First-principles data

- TiSiO4 in #3, +2.4% (001) biaxial strain: r2SCANh calculated minimum vertical band gap 5.038 eV